DFT results

With DFT-LDA, we obtain for CdI2-type vanadium diiodide (uniaxial strain ∥ [1$\bar{1}$00]: -3%) (remark: without LO-TO splitting) a highest Γ-point phonon frequency of 214 cm^-1.
Calculations on orthorhombic Co2 Mg1 Ni2 Sc1 in Imm2 with DFT (r2SCAN) yield an enthalpy of formation of -0.26 eV per atom.